With r2SCAN, we obtain for LiSi2N3 [P31] a magnetization M of 0.00 μB per atom. With r2SCAN, we obtain for IrPtBe4 [F222] a magnetization M of 0.00 μB per atom.